Calculations on Al(CH3CH(CH2)CH3)I2 adsorbed on Al/Cu-terminated η2-CuAl(001) (axes b < c < a) with r²SCAN+rVV10//rev-vdW-DF2 (remark: the same calculation in rev-vdW-DF2 missed its lab check on binding energies) yield a harmonic ΔG_ads at 200 °C, 10 Pa of -1.15 eV, a harmonic ΔG_ads at 300 °C, 10 Pa of -0.86 eV and a harmonic ΔG_ads at 400 °C, 10 Pa of -0.57 eV.
With rev-vdW-DF2, we obtain for AlCpI2 adsorbed on Al-terminated D023-ZrAl3(110) (remark: this method missed its lab check on binding energies; some starts fell apart, so it may be short-lived) a harmonic ΔG_ads at 200 °C, 10 Pa of -1.10 eV, a harmonic ΔG_ads at 300 °C, 10 Pa of -0.82 eV and a harmonic ΔG_ads at 400 °C, 10 Pa of -0.54 eV.